optB88-vdW predicts that the (001) surface plane of CaIn2Ir4Sn4 (space group #121) (4.8 Å thick film) has a work function Φ of 4.6 eV.

HSE06 gives a (100) film of V2WSi2 (about 10 Å thick (on the ordered crystal's own axes)) a work function Φ of 4.7 eV.

HLE17 gives the (11-20) surface plane of Ag3Cu2Al2 (space group #160) (7.0 Å thick film) a work function Φ of 4.7 eV.

WC gives a (100) thin film of PdCu8 (film thickness ~12 Å, {110}-oriented with respect to the parent cubic axes) a work function Φ of 4.5 eV.